First-principles data

Within r²SCAN+rVV10//rev-vdW-DF2, B–C bond cleavage (BC* → B* + C*) on the (211) face of Ir (remark: the same calculation in rev-vdW-DF2 missed its lab check) is found to have an activation barrier from the adsorbed reactant of 0.77 eV.

Within RPBE//rev-vdW-DF2, the elementary step CHCCHCHCCH* + * → CHCCHCHCC* + H* on Mo(111) is found to have an activation barrier from the adsorbed reactant of 0.56 eV and an energy of the transition state relative to the gas-phase reactant of -4.74 eV.

Within rev-vdW-DF2, the reaction TiCp(NH)Cl* → TiCpCl* + NH* on N/Ti-terminated TiN(100) (remark: this method missed its lab check) is found to have an activation barrier from the adsorbed reactant of 2.45 eV.

Within r²SCAN+rVV10//rev-vdW-DF2, the reaction cyclo[CH(CH(CH3)2)CH2CH2CH(CH3)CH2CH2]* → cyclo[C(CH(CH3)2)CH2CH2CH(CH3)CH2CH2]* + H* on Ru(10-11) (remark: the same calculation in rev-vdW-DF2 missed its lab check; a lower path, on which other bonds change too, may exist) is found to have an activation barrier from the adsorbed reactant of 1.27 eV and an energy of the transition state relative to the gas-phase reactant of -0.26 eV.

Within RPBE//rev-vdW-DF2, the elementary step CCHC(O)CHC* + * → CCHCO* + CHC* on Rh(211) is found to have an activation barrier from the adsorbed reactant of 0.61 eV.

Within rev-vdW-DF2, the reaction SiC* → C* + Si* on Si-terminated PtSi(011) (axes b < a < c) (remark: this method missed its lab check) is found to have an activation barrier from the adsorbed reactant of 1.21 eV.

CH₃C* dissociation to CH₂C* + H* on the CoSi(100) surface exposing both Co and Si was studied in RPBE//rev-vdW-DF2, where its activation barrier from the adsorbed reactant equals 0.84 eV.

the reaction Al(C2H5)3I* → Al(C2H5)3* + I* on Al-terminated Al3Ta(110) was studied in rev-vdW-DF2 (remark: this method missed its lab check; only an estimate, as no saddle converged), where its activation barrier from the adsorbed reactant equals 0.32 eV.